Relaxed structures from a DFT study of interstitial H near the interface of amorphous Al2O3 on β-Ga2O3(-201)

They can include metastable forms and reference structures, such as a clean host or a free molecule. Learned potentials proposed many of the starting structures, and made any amorphous part.

A periodic cell (Al48Ga60HO162, charge -1), relaxed in r2SCAN:
271
Lattice="10.5862 0 0 0.3246 10.5813 0 0 0 25.3893" pbc="T T T"
Al 0.452 9.944 0.035
Ga 5.96 8.69 0.13
Ga 3.667 6.669 0.23
Ga 7.814 0.157 0.422
Ga 9.863 2.263 0.352
Ga 1.677 4.245 0.452
O 3.368 4.866 0.818
O 5.438 6.95 0.783
O 7.599 9.084 1.028
O 0.969 2.678 1.079
O 0.389 5.528 1.072
O 4.754 9.968 1.1
O 9.578 0.478 1.175
O 3.87 1.923 1.239
O 6.186 4.032 1.163
O 8.377 6.144 1.161
O 6.639 1.448 1.26
O 2.594 7.709 1.283
O 10.475 8.506 1.315
O 1.836 10.441 1.312
O 8.779 3.4 1.389
Ga 6.442 5.894 2.03
Ga 4.329 3.772 2.09
Ga 2.061 1.612 2.234
Ga 8.675 8.042 2.197
Ga 3.2 9.292 2.173
Ga 1.026 7.203 2.258
Ga 5.052 0.806 2.433
Ga 7.253 2.908 2.494
Ga 9.356 4.961 2.482
Ga 10.821 10.126 2.637
O 2.74 3.229 3.146
O 4.919 5.325 3.12
O 7.104 7.378 3.15
O 3.299 0.4 3.296
O 5.488 2.538 3.337
O 9.876 6.732 3.261
O 7.644 4.654 3.354
O 2.062 6.039 3.418
O 4.282 8.202 3.402
O 1.474 8.85 3.412
O 0.605 1.094 3.476
O 10.501 3.932 3.549
O 9.237 9.467 3.46
O 6.452 10.258 3.495
O 8.321 1.765 3.583
Ga 3.772 6.514 3.958
Ga 5.973 8.546 4.034
Ga 1.636 4.368 4.067
Ga 7.772 0.119 4.183
Ga 9.993 2.276 4.169
Ga 9.728 6.906 5.141
Ga 3.17 0.558 5.163
Ga 5.366 2.665 5.211
Ga 7.527 4.799 5.214
Ga 1.364 8.983 5.26
O 4.891 0.961 5.681
O 7.081 3.09 5.711
O 9.239 5.226 5.716
O 0.832 7.299 5.724
O 3.053 9.464 5.743
O 3.663 6.653 5.843
O 2.003 1.754 5.906
O 4.2 3.872 5.909
O 1.448 4.496 5.915
O 6.379 6.032 5.881
O 8.586 8.093 5.942
O 5.846 8.74 5.904
O 7.654 0.297 6.019
O 9.844 2.409 6.006
O 10.763 10.194 5.974
Ga 4.837 5.416 6.925
Ga 4.09 8.372 6.932
Ga 0.482 1.163 6.983
Ga 2.654 3.276 6.959
Ga 10.277 4.16 6.98
Ga 1.866 6.269 6.963
Ga 7.03 7.52 6.954
Ga 9.204 9.625 6.995
Ga 6.221 10.554 7.026
Ga 8.048 2.074 7.064
O 3.044 5.095 7.909
O 2.504 7.827 7.926
O 9.284 0.798 8.015
O 6.46 1.545 8.023
O 3.687 2.087 8.049
O 0.909 2.914 8
O 8.751 3.59 8.031
O 6.013 4.363 8.042
O 0.311 5.689 7.98
O 5.271 7.14 7.98
O 7.444 9.267 8.001
O 4.704 9.881 7.992
O 1.508 0.08 8.21
O 8.078 6.466 8.207
O 10.252 8.55 8.213
Ga 3.215 0.491 8.765
Ga 5.26 2.805 8.811
Ga 7.6 4.794 8.807
Ga 9.768 6.875 8.792
Ga 1.364 8.978 8.771
H 4.199 3.905 9.321
Ga 3.127 5.005 9.849
Ga 9.213 0.887 9.875
Ga 0.765 3.019 9.862
Ga 5.201 7.276 9.851
Ga 7.375 9.347 9.868
O 0.321 1.32 10.422
O 6.902 7.672 10.438
O 9.066 9.784 10.431
O 3.133 0.633 10.627
O 2.379 3.433 10.572
O 10.199 4.23 10.623
O 4.713 5.702 10.605
O 1.913 6.255 10.649
O 4.02 8.463 10.601
O 1.275 9.058 10.632
O 6.212 10.534 10.635
O 8.083 2.089 10.664
O 5.364 2.711 10.741
O 7.483 4.886 10.677
O 9.703 6.974 10.66
Ga 1.379 0.257 11.644
Ga 6.517 1.492 11.639
Ga 0.32 5.728 11.642
Ga 2.498 7.816 11.618
Ga 4.655 9.975 11.637
Ga 3.552 2.384 11.69
Ga 8.682 3.648 11.677
Ga 5.727 4.512 11.738
Ga 7.916 6.606 11.73
Ga 10.118 8.705 11.673
O 10.729 10.259 12.647
O 4.737 1.124 12.739
O 2.019 1.749 12.709
O 4.15 3.934 12.703
O 8.557 8.154 12.681
O 2.893 9.584 12.665
O 9.744 2.568 12.849
O 6.979 3.297 12.765
O 9.143 5.398 12.778
O 6.383 6.037 12.777
O 0.713 7.507 12.773
O 5.697 8.887 12.843
O 7.537 0.431 12.857
O 1.294 4.678 12.9
O 3.469 6.849 12.984
Ga 9.242 0.887 13.348
Ga 0.856 2.979 13.396
Ga 7.383 9.329 13.411
Ga 2.979 5.141 13.454
Ga 5.181 7.243 13.466
Al 2.805 9.713 14.429
Al 4.682 1.187 14.529
Al 6.908 3.365 14.547
Al 9.159 5.477 14.595
Al 0.58 7.623 14.582
O 6.311 1.744 15.015
O 4.459 10.13 14.961
O 8.563 3.859 15.104
O 0.202 5.966 15.132
O 1.31 0.218 15.166
O 9.101 0.97 15.192
O 0.758 2.898 15.234
O 5.682 4.506 15.228
O 2.176 8.22 15.161
O 2.896 5.034 15.273
O 8.035 6.66 15.33
O 5.349 7.354 15.323
O 7.279 9.474 15.258
O 3.545 2.288 15.377
O 10.006 8.738 15.395
Al 6.449 6.05 15.916
Al 1.875 1.696 16.014
Al 7.328 0.65 16.108
Al 4.076 3.884 16.102
Al 9.664 2.716 16.22
Al 5.575 9.034 16.167
Al 10.517 10.337 16.171
Al 1.375 5.146 16.446
Al 8.476 8.278 16.421
Al 2.355 8.294 16.958
O 5.661 0.11 17.073
O 0.119 1.355 17.135
O 7.99 2.226 17.097
O 10.495 4.163 17.195
O 8.742 10.182 17.234
O 6.764 8.07 17.345
O 3.961 9.029 17.272
O 2.659 4.161 17.44
O 6.937 5.238 17.403
O 1.527 6.769 17.359
O 1.047 9.43 17.468
O 2.616 1.016 17.557
O 5.104 3.503 17.68
O 9.325 7.184 17.71
Al 4.106 0.124 17.921
Al 6.984 3.395 18.098
Al 1.087 0.406 18.292
Al 8.216 5.941 18.366
Al 3.819 4.108 18.731
Al 0.341 7.426 18.688
Al 7.806 0.548 18.801
Al 10.227 4.104 18.923
O 8.474 4.252 18.993
Al 6.637 8.274 19.112
O 6.629 1.913 19.185
O 10.714 5.746 19.562
O 2.107 7.902 19.643
O 4.372 0.438 19.673
O 4.181 5.557 19.668
O 7.488 6.806 19.726
O 4.932 8.337 19.721
O 7.552 9.64 19.701
O 9.149 0.691 19.887
O 0.469 2.874 19.871
O 10.302 8.583 19.929
O 1.171 0.168 19.965
O 3.491 2.937 20.015
Al 3.615 7.172 20.116
Al 5.217 2.062 20.287
Al 1.943 3.069 20.832
Al 4.412 9.71 20.803
Al 10.529 1.276 20.904
Al 1.23 9.1 20.861
Al 9.055 9.612 20.864
O 5.818 3.718 20.983
Al 5.033 5.297 21.348
Al 0.33 5.824 21.309
Al 7.989 6.501 21.4
O 1.668 4.662 21.68
O 9.242 5.244 21.841
O 4.089 6.861 21.806
O 2.915 9.429 21.78
O 8.639 8.04 21.932
O 10.597 10.244 21.924
O 5.39 1.475 21.986
O 1.573 1.824 21.967
O 0.9 7.329 22.01
O 6.41 6.242 22.081
O 5.547 9.316 22.089
O 9.493 2.215 22.238
O 8.14 10.56 22.315
Al 6.158 0.071 22.752
Al 5.608 3.136 22.775
O 4.29 4.411 22.776
Al 5.48 7.644 22.834
Al 8.889 3.74 22.901
Al 9.257 0.65 23.218
Al 2.649 4.763 23.183
O 7.192 3.711 23.502
Al 3.097 9.417 23.57
Al 1.733 1.724 23.692
Al 0.971 7.375 23.744
Al 8.619 8.293 23.683
O 6.911 7.964 23.999
O 3.053 0.537 24.111
O 2.057 3.412 24.16
O 2.189 6.141 24.218
O 9.858 7.043 24.245
O 4.262 8.165 24.192
O 1.517 8.958 24.268
O 0.23 1.03 24.361
O 5.273 2.421 24.418
O 9.754 4.153 24.408
O 9.408 9.73 24.402
O 6.198 10.501 24.506
O 8.252 1.673 24.674
Al 4.489 0.975 25.16
Al 6.819 2.891 25.166
Al 9.574 5.66 25.304

A periodic cell (Al48Ga60HO162, charge -1), relaxed in r2SCAN:
271
Lattice="10.5862 0 0 0.3246 10.5813 0 0 0 25.3893" pbc="T T T"
Al 0.461 9.938 0.028
Ga 5.97 8.687 0.125
Ga 3.682 6.658 0.223
Ga 9.877 2.255 0.348
Ga 7.825 0.152 0.418
Ga 1.694 4.237 0.453
O 3.383 4.857 0.823
O 5.452 6.942 0.777
O 7.611 9.078 1.021
O 0.984 2.671 1.079
O 0.405 5.52 1.062
O 8.395 6.142 1.15
O 4.765 9.96 1.096
O 9.592 0.472 1.171
O 3.881 1.917 1.241
O 6.201 4.028 1.165
O 6.651 1.445 1.257
O 2.608 7.699 1.271
O 10.494 8.494 1.296
O 1.848 10.432 1.305
O 8.799 3.396 1.386
Ga 6.457 5.886 2.025
Ga 4.343 3.766 2.102
Ga 2.078 1.604 2.23
Ga 1.044 7.191 2.245
Ga 8.695 8.025 2.176
Ga 3.213 9.278 2.164
Ga 5.064 0.801 2.431
Ga 7.267 2.905 2.492
Ga 9.383 4.954 2.469
Ga 10.848 10.114 2.628
O 4.94 5.316 3.131
O 7.121 7.365 3.139
O 2.76 3.216 3.159
O 9.904 6.718 3.247
O 3.308 0.381 3.288
O 5.504 2.529 3.341
O 7.671 4.654 3.343
O 2.083 6.028 3.415
O 4.291 8.181 3.396
O 1.495 8.83 3.397
O 9.262 9.447 3.43
O 0.631 1.083 3.474
O 10.532 3.931 3.541
O 6.468 10.246 3.476
O 8.343 1.758 3.564
Ga 3.786 6.499 3.971
Ga 5.987 8.535 4.01
Ga 7.801 0.1 4.138
Ga 10.015 2.273 4.144
Ga 1.661 4.363 4.079
Ga 9.769 6.878 5.129
Ga 3.178 0.519 5.153
Ga 5.394 2.636 5.226
Ga 7.566 4.789 5.201
Ga 1.39 8.941 5.248
O 4.891 0.93 5.658
O 7.11 3.088 5.688
O 9.279 5.202 5.709
O 0.871 7.259 5.72
O 3.077 9.42 5.734
O 1.5 4.489 5.937
O 6.409 5.973 5.936
O 3.668 6.602 5.868
O 8.616 8.053 5.908
O 5.847 8.705 5.875
O 10.799 10.158 5.939
O 7.693 0.259 5.966
O 2.055 1.719 5.957
O 9.881 2.416 5.975
O 4.234 3.834 5.957
Ga 6.257 10.47 6.943
Ga 0.501 1.127 6.988
Ga 8.12 2.028 6.985
Ga 2.671 3.252 6.987
Ga 10.287 4.145 6.999
Ga 4.856 5.392 6.955
Ga 1.897 6.235 6.977
Ga 7.064 7.494 6.959
Ga 4.1 8.355 6.954
Ga 9.236 9.589 6.966
O 6.444 1.551 7.807
O 9.383 0.785 7.933
O 7.453 9.174 7.92
O 0.917 2.906 7.997
O 8.723 3.566 8.008
O 3.107 5.024 7.994
O 0.34 5.671 8.003
O 5.276 7.128 7.976
O 2.519 7.79 7.954
O 4.723 9.901 7.972
O 1.559 0.053 8.206
O 3.7 2.192 8.218
O 5.895 4.343 8.217
O 8.096 6.409 8.204
O 10.275 8.521 8.206
Ga 3.246 0.5 8.78
Ga 5.382 2.67 8.781
Ga 7.584 4.758 8.821
Ga 9.77 6.86 8.815
Ga 1.374 8.969 8.794
H 7.515 0.461 9.269
Ga 9.043 0.836 9.838
Ga 7.427 9.517 9.831
Ga 0.759 2.985 9.867
Ga 2.994 5.138 9.869
Ga 5.231 7.283 9.854
O 0.216 1.311 10.397
O 2.469 3.457 10.406
O 4.687 5.608 10.43
O 6.91 7.776 10.408
O 9.166 9.679 10.537
O 3.093 0.644 10.633
O 5.286 2.784 10.646
O 10.222 4.215 10.643
O 4.025 8.432 10.625
O 8.052 2.169 10.737
O 7.468 4.922 10.68
O 1.841 6.324 10.675
O 9.678 6.942 10.681
O 1.303 9.076 10.653
O 6.126 10.563 10.71
Ga 1.319 0.28 11.608
Ga 6.472 1.536 11.656
Ga 3.52 2.41 11.665
Ga 8.671 3.679 11.702
Ga 5.7 4.543 11.71
Ga 0.267 5.732 11.673
Ga 7.89 6.665 11.686
Ga 2.485 7.863 11.651
Ga 4.618 9.976 11.661
Ga 10.122 8.697 11.761
O 1.965 1.807 12.634
O 4.712 1.215 12.747
O 4.113 3.975 12.655
O 6.325 6.089 12.699
O 2.892 9.614 12.679
O 10.757 10.268 12.723
O 6.896 3.329 12.769
O 9.114 5.396 12.787
O 0.704 7.516 12.808
O 8.544 8.123 12.756
O 7.518 0.448 12.865
O 9.709 2.595 12.895
O 1.291 4.681 12.879
O 5.67 8.917 12.886
O 3.461 6.853 12.97
Ga 9.226 0.897 13.345
Ga 0.824 2.999 13.412
Ga 7.371 9.343 13.41
Ga 2.962 5.158 13.463
Ga 5.162 7.269 13.482
Al 2.792 9.745 14.44
Al 4.667 1.226 14.534
Al 6.875 3.392 14.55
Al 9.132 5.494 14.601
Al 0.569 7.638 14.613
O 6.296 1.77 15.032
O 4.446 10.171 14.971
O 8.53 3.878 15.114
O 10.768 5.974 15.135
O 1.305 0.253 15.177
O 9.087 0.989 15.2
O 0.749 2.93 15.248
O 5.656 4.543 15.231
O 2.17 8.244 15.168
O 2.876 5.057 15.277
O 8.012 6.673 15.342
O 5.327 7.374 15.336
O 7.267 9.493 15.266
O 3.525 2.321 15.378
O 9.996 8.754 15.413
Al 6.429 6.079 15.943
Al 1.863 1.725 16.03
Al 7.319 0.666 16.11
Al 4.06 3.91 16.109
Al 9.641 2.728 16.223
Al 5.566 9.061 16.168
Al 10.506 10.359 16.177
Al 1.353 5.155 16.448
Al 8.463 8.297 16.426
Al 2.348 8.313 16.967
O 5.656 0.126 17.085
O 0.111 1.377 17.143
O 7.982 2.235 17.113
O 10.475 4.179 17.201
O 8.733 10.195 17.239
O 6.751 8.078 17.346
O 3.953 9.05 17.276
O 2.645 4.179 17.445
O 6.921 5.247 17.416
O 1.511 6.786 17.353
O 1.042 9.452 17.47
O 2.611 1.041 17.567
O 5.091 3.513 17.68
O 9.313 7.195 17.713
Al 4.099 0.143 17.925
Al 6.972 3.406 18.106
Al 1.081 0.424 18.294
Al 8.208 5.95 18.369
Al 3.809 4.118 18.733
Al 0.33 7.433 18.687
Al 7.8 0.563 18.8
Al 10.216 4.112 18.929
O 8.463 4.263 19.003
Al 6.632 8.285 19.113
O 6.62 1.924 19.191
O 10.71 5.753 19.562
O 2.107 7.912 19.637
O 4.366 0.449 19.678
O 4.177 5.565 19.669
O 7.482 6.817 19.727
O 4.929 8.345 19.721
O 7.547 9.65 19.702
O 9.146 0.699 19.886
O 0.463 2.882 19.872
O 10.301 8.591 19.927
O 1.17 0.177 19.966
O 3.487 2.946 20.017
Al 3.613 7.181 20.117
Al 5.21 2.07 20.291
Al 1.938 3.074 20.832
Al 4.412 9.717 20.803
Al 10.527 1.281 20.904
Al 1.23 9.107 20.857
Al 9.053 9.619 20.86
O 5.815 3.725 20.985
Al 5.032 5.304 21.348
Al 0.329 5.83 21.309
Al 7.989 6.505 21.397
O 1.666 4.666 21.68
O 9.242 5.248 21.84
O 4.091 6.868 21.805
O 2.916 9.433 21.778
O 8.642 8.044 21.927
O 10.598 10.248 21.922
O 5.39 1.482 21.99
O 1.575 1.829 21.966
O 0.906 7.333 22.006
O 6.411 6.244 22.081
O 5.548 9.323 22.088
O 9.495 2.217 22.237
O 8.143 10.564 22.314
Al 6.161 0.076 22.75
Al 5.61 3.142 22.777
O 4.293 4.418 22.78
Al 5.485 7.649 22.83
Al 8.892 3.743 22.898
Al 9.26 0.652 23.216
Al 2.65 4.763 23.18
O 7.197 3.712 23.502
Al 3.107 9.417 23.566
Al 1.741 1.722 23.689
Al 0.983 7.376 23.739
Al 8.627 8.293 23.678
O 6.919 7.965 23.994
O 3.061 0.537 24.109
O 2.066 3.41 24.159
O 2.199 6.14 24.216
O 9.869 7.043 24.236
O 4.272 8.166 24.19
O 1.527 8.959 24.261
O 0.238 1.03 24.358
O 5.278 2.424 24.419
O 9.764 4.152 24.4
O 9.415 9.73 24.397
O 6.207 10.503 24.504
O 8.262 1.671 24.672
Al 4.498 0.974 25.157
Al 6.828 2.887 25.163
Al 9.589 5.658 25.292

A periodic cell (Al48Ga60HO162, charge -1), relaxed in r2SCAN:
271
Lattice="10.5862 0 0 0.3246 10.5813 0 0 0 25.3893" pbc="T T T"
Al 0.462 9.92 0.027
Ga 5.971 8.67 0.122
Ga 3.683 6.642 0.211
Ga 9.882 2.237 0.344
Ga 7.83 0.132 0.413
Ga 1.694 4.219 0.45
O 3.387 4.84 0.8
O 5.452 6.928 0.766
O 7.61 9.06 1.02
O 0.988 2.651 1.074
O 6.211 4.004 1.146
O 0.403 5.501 1.051
O 8.389 6.116 1.143
O 4.767 9.946 1.08
O 9.591 0.457 1.17
O 6.658 1.423 1.246
O 3.887 1.898 1.227
O 2.611 7.683 1.261
O 10.492 8.484 1.288
O 1.849 10.418 1.296
O 8.81 3.371 1.387
Ga 6.463 5.869 2.006
Ga 4.348 3.747 2.076
Ga 2.085 1.589 2.227
Ga 1.039 7.175 2.228
Ga 8.693 8.008 2.179
Ga 3.214 9.266 2.152
Ga 5.072 0.778 2.416
Ga 7.277 2.882 2.476
Ga 9.385 4.932 2.47
Ga 10.848 10.098 2.625
O 2.77 3.2 3.146
O 4.944 5.297 3.108
O 7.124 7.341 3.14
O 9.897 6.702 3.239
O 3.322 0.371 3.284
O 5.515 2.508 3.326
O 7.673 4.616 3.351
O 2.068 6.015 3.397
O 4.295 8.185 3.386
O 1.498 8.816 3.39
O 9.265 9.428 3.442
O 0.638 1.061 3.477
O 6.463 10.238 3.495
O 8.329 1.754 3.601
O 10.529 3.912 3.555
Ga 3.779 6.494 3.912
Ga 5.993 8.516 4.013
Ga 10.021 2.248 4.148
Ga 1.668 4.345 4.068
Ga 7.802 0.081 4.152
Ga 3.198 0.517 5.146
Ga 9.752 6.874 5.118
Ga 5.393 2.624 5.188
Ga 7.579 4.747 5.202
Ga 1.383 8.945 5.236
O 4.903 0.939 5.721
O 9.279 5.194 5.731
O 0.848 7.27 5.734
O 3.069 9.428 5.745
O 7.068 3.082 5.8
O 3.651 6.617 5.826
O 1.506 4.48 5.936
O 5.863 8.69 5.9
O 7.695 0.243 5.994
O 2.073 1.71 5.967
O 9.882 2.376 5.996
O 4.251 3.821 5.963
O 6.424 5.926 5.972
O 8.607 8.04 5.952
O 10.796 10.158 5.973
Ga 4.805 5.424 6.839
Ga 4.096 8.357 6.939
Ga 0.517 1.116 6.987
Ga 8.136 1.99 6.996
Ga 2.691 3.236 6.986
Ga 10.316 4.129 6.977
Ga 1.888 6.231 6.954
Ga 7.064 7.471 6.971
Ga 9.246 9.569 6.987
Ga 6.263 10.449 6.964
O 9.331 0.758 8.011
O 6.579 1.413 8.012
O 0.934 2.888 8.001
O 8.754 3.534 8.018
O 3.128 5.018 7.978
O 0.366 5.641 8.028
O 5.277 7.099 7.969
O 2.538 7.763 7.967
O 7.466 9.209 7.997
O 4.728 9.87 8.003
O 1.542 0.053 8.233
O 3.738 2.173 8.234
O 8.097 6.405 8.243
O 10.278 8.518 8.235
O 5.86 4.349 8.411
Ga 3.238 0.482 8.78
Ga 9.799 6.845 8.811
Ga 1.392 8.947 8.79
Ga 5.425 2.514 8.855
Ga 7.706 4.733 8.871
H 5.377 4.843 9.196
Ga 2.932 5.161 9.842
Ga 5.162 7.296 9.831
Ga 9.191 0.913 9.865
Ga 0.78 3.042 9.858
Ga 7.347 9.368 9.857
O 4.729 5.522 10.318
O 0.298 1.361 10.44
O 2.483 3.475 10.425
O 6.853 7.689 10.445
O 9.032 9.814 10.447
O 5.857 0 10.626
O 10.201 4.241 10.646
O 3.995 8.434 10.648
O 3.117 0.639 10.651
O 8.032 2.116 10.66
O 5.295 2.769 10.699
O 7.471 4.89 10.719
O 1.826 6.344 10.693
O 9.663 6.991 10.688
O 1.25 9.093 10.658
Ga 1.348 0.281 11.644
Ga 4.638 9.989 11.645
Ga 6.485 1.517 11.681
Ga 3.521 2.41 11.68
Ga 8.672 3.65 11.697
Ga 0.248 5.764 11.705
Ga 7.888 6.638 11.729
Ga 2.438 7.884 11.692
Ga 10.08 8.738 11.681
Ga 5.71 4.516 11.781
O 4.731 1.174 12.743
O 1.988 1.804 12.675
O 4.117 3.97 12.682
O 6.308 6.075 12.725
O 8.53 8.168 12.701
O 2.874 9.61 12.694
O 10.711 10.277 12.667
O 6.93 3.295 12.784
O 9.112 5.412 12.805
O 0.684 7.534 12.81
O 7.516 0.448 12.877
O 9.71 2.58 12.876
O 1.286 4.681 12.88
O 5.675 8.921 12.861
O 3.463 6.841 12.953
Ga 9.222 0.893 13.371
Ga 0.824 2.999 13.415
Ga 7.365 9.347 13.435
Ga 2.952 5.158 13.477
Ga 5.149 7.282 13.488
Al 4.663 1.209 14.539
Al 2.785 9.737 14.458
Al 6.888 3.374 14.577
Al 9.135 5.493 14.62
Al 0.558 7.642 14.617
O 6.289 1.756 15.034
O 4.443 10.154 14.971
O 8.543 3.874 15.112
O 0.184 5.974 15.141
O 1.29 0.249 15.172
O 9.082 0.983 15.212
O 0.74 2.925 15.25
O 5.662 4.529 15.234
O 2.162 8.236 15.178
O 2.878 5.055 15.289
O 8.007 6.675 15.339
O 5.323 7.372 15.338
O 7.26 9.487 15.28
O 3.523 2.31 15.376
O 9.983 8.753 15.419
Al 6.426 6.072 15.945
Al 1.855 1.72 16.031
Al 7.306 0.666 16.132
Al 4.059 3.897 16.114
Al 9.639 2.729 16.234
Al 5.558 9.052 16.183
Al 10.497 10.354 16.191
Al 8.456 8.29 16.44
Al 1.352 5.149 16.459
Al 2.338 8.305 16.983
O 5.643 0.12 17.085
O 0.104 1.374 17.147
O 7.97 2.249 17.091
O 10.47 4.175 17.206
O 3.944 9.044 17.278
O 8.722 10.194 17.252
O 2.64 4.16 17.446
O 6.923 5.24 17.415
O 1.503 6.776 17.359
O 6.745 8.07 17.353
O 1.036 9.453 17.468
O 2.602 1.034 17.565
O 5.089 3.503 17.681
O 9.308 7.183 17.716
Al 4.088 0.135 17.931
Al 6.969 3.395 18.112
Al 1.074 0.423 18.302
Al 8.208 5.934 18.377
Al 3.804 4.102 18.736
Al 0.325 7.412 18.699
Al 7.793 0.532 18.827
Al 10.213 4.095 18.936
O 8.459 4.245 19.005
Al 6.625 8.264 19.125
O 6.621 1.902 19.183
O 10.703 5.737 19.566
O 2.101 7.896 19.628
O 4.362 0.434 19.677
O 4.17 5.552 19.663
O 7.479 6.799 19.732
O 4.92 8.33 19.715
O 7.544 9.626 19.713
O 9.15 0.679 19.888
O 0.465 2.861 19.866
O 10.297 8.576 19.927
O 1.171 0.159 19.968
O 3.482 2.926 20.013
Al 3.606 7.166 20.118
Al 5.208 2.054 20.287
Al 1.936 3.056 20.833
Al 4.41 9.701 20.803
Al 10.529 1.261 20.911
Al 1.227 9.089 20.862
Al 9.055 9.596 20.874
O 5.811 3.709 20.967
Al 5.028 5.287 21.343
Al 0.326 5.811 21.314
Al 7.986 6.486 21.404
O 1.663 4.648 21.675
O 9.239 5.227 21.835
O 4.089 6.85 21.8
O 2.915 9.412 21.773
O 8.643 8.023 21.93
O 10.599 10.226 21.923
O 5.393 1.462 21.978
O 1.571 1.808 21.962
O 0.903 7.319 21.999
O 6.406 6.224 22.08
O 5.554 9.302 22.077
O 9.496 2.197 22.229
O 8.145 10.549 22.306
Al 6.163 0.057 22.743
Al 5.608 3.122 22.768
O 4.288 4.394 22.765
Al 5.483 7.632 22.829
Al 8.89 3.72 22.894
Al 9.257 0.636 23.219
Al 2.649 4.743 23.179
O 7.194 3.688 23.485
Al 3.103 9.398 23.564
Al 1.74 1.703 23.687
Al 0.98 7.358 23.736
Al 8.627 8.27 23.684
O 6.918 7.947 23.988
O 3.061 0.518 24.098
O 2.064 3.389 24.152
O 2.196 6.124 24.201
O 9.866 7.02 24.232
O 4.27 8.151 24.177
O 1.523 8.941 24.254
O 0.237 1.009 24.352
O 5.277 2.402 24.406
O 9.76 4.13 24.392
O 9.413 9.711 24.394
O 6.209 10.484 24.492
O 8.264 1.651 24.66
Al 4.498 0.952 25.147
Al 6.827 2.863 25.15
Al 9.585 5.633 25.289
